Simulation summary

Formula & Symmetry & Case & Functional & Remark & Surface energy [J/m2] \\
\hline
Sc6Ru5Co & Immm & (001) surface, 6.7 Å film & HISS & doubtful: it includes the strain energy of another functional's geometry & 2.32 \\